Simulation summary

We ran r²SCAN+rVV10 on a (10-17) slab of LiSr3AlSb2Se2 (R3m) and found that its surface energy per unit area is 0.5 J m⁻². We ran r2SCAN on a (221) slab of Nb4Os4SnSb3 (P-43m) and found that its surface energy per unit area is 2.0 J m⁻². When a (211) slab of MnGa4Al (I4/mcm) is calculated with r2SCAN (remark: perhaps lowered by a distortion), the surface energy per unit area is 0.9 J m⁻². We ran r2SCAN on the (201) surface of Nb3Ir (P4/mmm) and found that its surface energy per unit area is 2.5 J m⁻². We ran r2SCAN on a (111) slab of Rb2KHgInTeS3 (P2_1/c) (remark: perhaps lowered by a distortion) and found that its surface energy per unit area is 0.2 J m⁻². When a (110) slab of AgAl2 (Fm-3m) is calculated with r2SCAN, the surface energy per unit area is 1.1 J m⁻². We ran r2SCAN on a (10-11) slab of YCo3GeB (P6/mmm) and found that its surface energy per unit area is 1.9 J m⁻². When the (0001) surface of Cr3H3SiCO6 (P-3) is calculated with r²SCAN+U+rVV10, the surface energy per unit area is 0.1 J m⁻². When a (331) slab of Ir2Si (Fm-3m) is calculated with r2SCAN, the surface energy per unit area is 2.3 J m⁻². We ran r2SCAN on a (010) slab of NbV2O6 (Pmn2_1) and found that its surface energy per unit area is 1.1 J m⁻². We ran r2SCAN on a (001) slab of LiSc3O4 (I4/mmm) and found that its surface energy per unit area is 1.1 J m⁻². When a (120) slab of copper dioxide (Pnnm) is calculated with r²SCAN+U+rVV10, the surface energy per unit area is 0.8 J m⁻².